DFT results

1. VSi2 in P6222, (20-21) surface, outer planes as cut: VSi2/VSi2/Si/VSi at depths of 0.0/0.6/1.2/1.3 Å: RPBE//rev-vdW-DF2 (remark: not checked against measurements) workfunction 4.20 eV; vs measured: VSi2 (P6222): work function 3.2 eV (298 K)